According to LDA, YGaAlN3 (space group Cm) has a calculated band gap of 2.31 eV.

At the LDA level, TlAuI$_{4}$ (space group P2$_{1}$/c) (remark: doubtful: the gap is so narrow that the bands may be crossed or inverted) shows a calculated band gap of 0.09 eV.

At the r²SCAN+rVV10 level, a 2D sheet of Si$_{2}$CO$_{2}$ (space group I-4m2) (1 monolayer) shows a calculated band gap of 3.21 eV.

According to vdW-DF, the (110) surface of Sn7S2Se5 (space group C2/m) (8.1 Å film) has a calculated band gap of 0.93 eV.

According to PW91, the (100) surface of Pb5S4Se (space group C2/m) (18.5 Å film) has a calculated band gap of 0.63 eV.

At the PBEsol0 level, Ga2LuScO6 (space group Cm) shows a calculated band gap of 4.91 eV.

At the PBE0 level, zinc-blende gallium monophosphide shows a calculated band gap of 3.05 eV. Experimentally, it has a band gap of 2.26 eV (cubic, 300 K).

At the r²SCAN level, the (010) surface plane of VRuO$_{4}$ (space group P2$_{1}$/c) (4.8-Å-thick slab) shows a calculated band gap of 0.00 eV.